Simulation summary

vdW-DF2 run on NiIrSr2O6 (space group I4/m, #87) finished: magnetic moment = 0.49 μB per atom
DFT-PBEsol run on Ni4Pd5Co4 (space group I4/m, #87) finished: magnetic moment = 0.90 μB per atom
DFT-r2SCAN run on Mn6MoTi5, (001)-oriented film, ≈12-Å-thick layer, film plane {110} in the underlying cubic frame, outermost Ti exchanged for Nb (remark: doubtful) finished: magnetic moment = 0.41 μB per atom
r2SCAN+rVV10 run on Cu2NiMn (space group I-4m2, #119), (100) slab, 7.2 Å thick film finished: magnetic moment = 1.16 μB per atom